First-principles data

formula, symmetry, system, theory, remark, effective plasma frequency ωp from the DMFT optical spectral weight below 0.5 eV [eV]
ScTi₄N₅, "C2/m, monoclinic", "double counting: following, bands: r2scan, kelvin: 600, wavelength: 5000", "r2SCAN+DMFT at 600 K with no U on the anions, paramagnetic, from the conductivity under 0.5 eV", -, 6.00
Ti₅N₂, "C2/c, monoclinic", -, "r2SCAN+DMFT at 600 K with no U on the anions, paramagnetic, from the conductivity under 0.5 eV", -, 3.18
Ti₂Co₃Sn₂, "R3m, rhombohedral", "j: 0.1, double counting: fixed, bands: r2scan, kelvin: 600, wavelength: 5000", "r2SCAN+DMFT at 600 K with J = 0.1 eV and a fixed double counting, paramagnetic, from the conductivity under 0.5 eV", -, 2.02
Zr₃Fe₄Ge₄, "Immm, orthorhombic", -, "r2SCAN+DMFT at 600 K with a fixed double counting, paramagnetic, from the conductivity under 0.5 eV", -, 3.35
Hf₂Fe₃Al, "R3̄m, rhombohedral", -, "r2SCAN+DMFT at 600 K with a fixed double counting, paramagnetic, from the conductivity under 0.5 eV", -, 4.21
β-cobalt aluminide, -, "double counting: fixed, bands: r2scan, kelvin: 600, wavelength: 5000", "r2SCAN+DMFT at 600 K with a fixed double counting, paramagnetic, from the conductivity under 0.5 eV", -, 4.04
Hf₂TiN₃, "I4/mmm, tetragonal", -, "r2SCAN+DMFT at 600 K with no U on the anions, paramagnetic, from the conductivity under 0.5 eV", -, 6.62
CoP₂O₇, "P2₁/c, monoclinic", -, "PBEsol+DMFT at 600 K with no U on the anions, paramagnetic, from the conductivity under 0.5 eV", "as a metal, which may be false", 1.16
Sc2Ti2N3, I4/mmm, "double counting: following, bands: r2scan, kelvin: 600, wavelength: 633", "r2SCAN+DMFT at 600 K with no U on the anions, paramagnetic, from the conductivity under 0.5 eV", -, 3.81
CoO2, C2/m, -, "PBEsol+DMFT at 600 K with no U on the anions, paramagnetic, from the conductivity under 0.5 eV", "as a metal, which may be false", 2.15
Ti₄N₃, "R3̄m, rhombohedral", -, "r2SCAN+DMFT at 600 K with no U on the anions, paramagnetic, from the conductivity under 0.5 eV", -, 4.05
Mn₂Ni, "I4/mmm, tetragonal", "double counting: fixed, bands: r2scan, kelvin: 600, wavelength: 5000", "r2SCAN+DMFT at 600 K with a fixed double counting, paramagnetic, from the conductivity under 0.5 eV", -, 4.22
Li4Nb2O5, Cmmm, "double counting: following, bands: r2scan, kelvin: 600, wavelength: 633", "r2SCAN+DMFT at 600 K with no U on the anions, paramagnetic, from the conductivity under 0.5 eV", -, 4.09
6H-BaRuO3, P63/mmc, -, "r2SCAN+DMFT at 600 K with no U on the anions, paramagnetic, from the conductivity under 0.5 eV", -, 3.08
Ti4CN3, R-3m, -, "r2SCAN+DMFT at 600 K with no U on the anions, paramagnetic, from the conductivity under 0.5 eV", -, 6.31
Ti₈O₂N₃, "C2/m, monoclinic", -, "r2SCAN+DMFT at 600 K with no U on the anions, paramagnetic, from the conductivity under 0.5 eV", -, 3.93
HfTa₂N, "P4/nmm, tetragonal", -, "r2SCAN+DMFT at 600 K with no U on the anions, paramagnetic, from the conductivity under 0.5 eV", -, 5.52
Zr₉Co₇In₁₄, "Fm3̄m, cubic", -, "r2SCAN+DMFT at 600 K with a fixed double counting, paramagnetic, from the conductivity under 0.5 eV", -, 3.27
Fe₂Co₃Ge, "P3̄m1, trigonal", -, "r2SCAN+DMFT at 600 K with a fixed double counting, paramagnetic, from the conductivity under 0.5 eV", -, 3.87
Mn₂Co₃Si, "Cmmm, orthorhombic", -, "r2SCAN+DMFT at 600 K with a fixed double counting, paramagnetic, from the conductivity under 0.5 eV", -, 3.39
TbFeAl, "Amm2, orthorhombic", -, "r2SCAN+DMFT at 600 K with a fixed double counting, paramagnetic, from the conductivity under 0.5 eV", -, 3.91
Zr₂MnB₂, "P4/mbm, tetragonal", -, "r2SCAN+DMFT at 600 K with a fixed double counting, paramagnetic, from the conductivity under 0.5 eV", -, 3.68
Fe₄Ni₅, "I4/mmm, tetragonal", -, "r2SCAN+DMFT at 600 K with a fixed double counting, paramagnetic, from the conductivity under 0.5 eV", -, 5.14
Zr₃Co₂In₃, "P6̄2m, hexagonal", -, "r2SCAN+DMFT at 600 K with a fixed double counting, paramagnetic, from the conductivity under 0.5 eV", -, 3.76